| formula | symmetry | case | functional | elastic stiffness constant C44 [GPa] | Poisson's ratio (Voigt–Reuss–Hill average) | longitudinal sound velocity vl (polycrystalline) [km s⁻¹] | polycrystalline shear wave velocity [km s⁻¹] | Debye temperature derived from elastic moduli [K] |
|---|---|---|---|---|---|---|---|---|
| FeIr4Al3 | P4/mmm | - | MACE-MPA-0 (machine-learned potential) | 129.7 | 0.336 | 5.338 | 2.651 | 369.7 |
| SmSnO | P4/nmm | - | MACE-MPA-0 (machine-learned potential) | 12.74 | 0.330 | 3.627 | 1.829 | 218.0 |
| SrGeCl6 | R-3m | - | PET-MAD-S 1.6 (machine-learned potential) | 12.64 | 0.275 | 3.134 | 1.747 | 187.5 |
| AuNiCo6In4 | P3m1 | - | MACE-MPA-0 (machine-learned potential) | 25.48 | 0.402 | 3.993 | 1.619 | 222.7 |
| W4NbMo5 | P4/mmm | - | PET-OMat-S (machine-learned potential) | 107.0 | 0.299 | 5.599 | 3.001 | 394.6 |
| Y2HfCu6 | P6/mmm | - | PET-OMat-S (machine-learned potential) | 23.14 | 0.388 | 3.836 | 1.639 | 214.2 |
| Pt2RhAl3 | P4/mmm | - | PET-OMAD-S (machine-learned potential) | 86.10 | 0.384 | 4.697 | 2.035 | 284.7 |
| RbInS2 | R-3m | - | PET-OMat-S (machine-learned potential) | 21.10 | 0.296 | 4.050 | 2.181 | 244.3 |
| Pt8Zr | I4/mmm | - | EAM (force field) | 40.38 | 0.430 | 3.587 | 1.259 | 169.2 |
| Pt2CoNiAl4 | P4mm | - | PET-OMat-S (machine-learned potential) | 84.08 | 0.371 | 4.978 | 2.253 | 319.6 |
| FePdPt2Ni4 | P-4m2 | - | PET-OMat-S (machine-learned potential) | 99.86 | 0.305 | 4.685 | 2.481 | 352.9 |
| Mn3Fe2Pd | P3m1 | with the lattice vectors of Mn3Fe2Ni | PET-OMat-S (machine-learned potential) | 90.29 | 0.273 | 6.122 | 3.423 | 511.3 |